Calculated properties

Compound & Space group & Method & Remark & Mixing energy relative to HfPtZn and HfPtHg in the Cmcm structure [meV per atom] \\
\hline
Hf$_{2}$Pt$_{2}$ZnHg & P-1, no. 2 & r²SCAN+SOC & doubtful: it includes the strain energy of another functional's geometry & -19.01 \\